| formula | case | method | remark | harmonic wavenumber [cm-1] | harmonic wavenumber with D in place of H [cm-1] |
|---|---|---|---|---|---|
| α-cristobalite SiO₂(101) slab bearing 4.9 single silanols (≡Si-OH) per square nanometer of surface | band of the Hf-N stretch of N bonded to two C and Hf (mixed with the N-C stretch of CH2 bonded to C and N; the 2nd highest in wavenumber of 3 such; one mode per cell) at the reacting site after the step O-H* + Hf(NEtMe)4 → O-Hf(NEtMe)3* + HNEtMe, 1.6 nm² per periodic cell | r2SCAN+rVV10 | such values missed their lab check in r2SCAN+rVV10; the product may have lower forms | 519 | 466 |